First-principles data

| Formula | Space group | Case | Functional | Result |
|---|---|---|---|---|
| Hf3Ni2Si4 | C2/m | Ge substituting for Si (3-fold site), 1 in 12 | LDA | near-Fermi-level density of states (DOS, window half-width ≈ 0.4 eV) 0.385 states/eV per atom |
| W4Ge3Si5 | Amm2 | - | HSE06 | near-Fermi-level density of states (DOS, window half-width ≈ 0.4 eV) 0.083 states/eV per atom |
| Y5Ir3 | No. 193 | - | HSE06 | near-Fermi-level density of states (DOS, window half-width ≈ 0.4 eV) 0.577 states/eV per atom |
| YMgZn11 | No. 12 | mid pair | r2SCAN | near-Fermi-level density of states (DOS, window half-width ≈ 0.4 eV) 0.223 states/eV per atom; energy of the pair relative to the two isolated defects -0.040 eV |
| Ti3VSi8 | C2 | - | PBEsol | near-Fermi-level density of states (DOS, window half-width ≈ 0.4 eV) 0.393 states/eV per atom |
| Ti2W2AlC3 | No. 186 | - | TPSS | near-Fermi-level density of states (DOS, window half-width ≈ 0.4 eV) 0.290 states/eV per atom |
| Nb2CuAl3 | No. 194 | Pd_Cu, Pd doping level: 25% | rev-vdW-DF2 | near-Fermi-level density of states (DOS, window half-width ≈ 0.4 eV) 0.388 states/eV per atom |
| TiV2NiSi2 | No. 166 | neutral v_Ni, 24-atom simulation cell | HSE06 | near-Fermi-level density of states (DOS, window half-width ≈ 0.4 eV) 0.649 states/eV per atom |
| Ca2Ru3CoB4 | No. 115 | Pd_Ru (site 3 of 3), on 1 of 12 sublattice sites | HSE06 | near-Fermi-level density of states (DOS, window half-width ≈ 0.4 eV) 0.274 states/eV per atom |
| SrLaAuIn | No. 216 | neutral La_In, 32-atom simulation cell | HSE06 | near-Fermi-level density of states (DOS, window half-width ≈ 0.4 eV) 0.545 states/eV per atom |
| enargite-type Cu3SbS4 | - | Hf_Sb, on 1 of 4 sublattice sites | r²SCAN+SOC | near-Fermi-level density of states (DOS, window half-width ≈ 0.4 eV) 0.347 states/eV per atom |
| Ni2Au3CuSn6 | No. 162 | Ag_Au (next to 2 Ni and 6 Sn), on 1 of 9 sublattice sites | r2SCAN | near-Fermi-level density of states (DOS, window half-width ≈ 0.4 eV) 0.387 states/eV per atom |
| Zr5Sb3Se | No. 193 | Bi_Sb, on 1 of 12 sublattice sites | r²SCAN+SOC | near-Fermi-level density of states (DOS, window half-width ≈ 0.4 eV) 0.559 states/eV per atom |
| Sc4Co3Ga | No. 123 | - | PBEsol | near-Fermi-level density of states (DOS, window half-width ≈ 0.4 eV) 0.545 states/eV per atom; spin polarization P close to the Fermi level 11.04 %; max. atomic spin moment ms 0.426 μ_B |
| SrRh2SiGe | No. 107 | - | OFR2 | near-Fermi-level density of states (DOS, window half-width ≈ 0.4 eV) 0.347 states/eV per atom |
| RuNi3Si8 | Fmmm | - | HSEsol | near-Fermi-level density of states (DOS, window half-width ≈ 0.4 eV) 0.173 states/eV per atom |